{"formula": "InGaZnO4(11-20) on PtO2(110)", "xc": "r²SCAN+rVV10", "work of separation [J/m²]": 1.42, "shortest distance across [Å]": 1.93, "interface dipole [eV]": -1.68}